* Hf3N4Nb (Pm-3m): LAK density of states within about 0.4 eV of the Fermi level 0.377 states/eV per atom
* In2NP (R3m), neutral phosphorus-site vacancy (V_P), 28-atom host supercell: DFT (PBEsol) (remark: doubtful: the average over energy may be far from the value at the Fermi level itself, and can even change the other way) density of states within about 0.4 eV of the Fermi level 0.091 states/eV per atom
* Zr2InC MAX phase (P63/mmc), N substituting for C, 1 in 8: DFT (PBEsol) density of states within about 0.4 eV of the Fermi level 0.325 states/eV per atom
* C15 Al2Sc, magnesium dopant on a scandium site (Mg_Sc), 1 of 8 replaced: DFT (PBE) density of states within about 0.4 eV of the Fermi level 0.509 states/eV per atom